Simulation summary

Crystal, Symmetry, Theory, Result
Ce2SiS5, P21/c, DFT (r2SCAN), formation energy -1.84 eV/atom
orthorhombic BiSb2Se4, Cmcm, r2SCAN+rVV10, mean Bader basin volume (Bi) 27.0 Å³; mean Bader basin volume (Sb) 22.7 Å³; mean Bader basin volume (Se) 29.7 Å³
monoclinic Bi3Se3S, P21/m, r2SCAN+rVV10, resistivity times mean free path along worst axis 82.5 ×10⁻¹⁶ Ω m²
Sc6Co2Au, Immm, DFT (r2SCAN), states at Fermi level with spin-orbit coupling 0.83 per eV per atom
tetragonal Fe4Pd15Cu, P4/mmm, DFT (r2SCAN), resistivity times mean free path along worst axis 14.5 ×10⁻¹⁶ Ω m²; spin polarisation of current 62 %
orthorhombic La4Ni3Ag, Pmm2, DFT (r2SCAN), volume 24.2 Å³/atom
trigonal Cu2PtTe6, P-31m, r2SCAN+rVV10, volume 23.9 Å³/atom
Ta3Nb5, P4/mmm, DFT (r2SCAN), permittivity at 633 nm (ε1) -2.1; permittivity at 633 nm (ε2) 12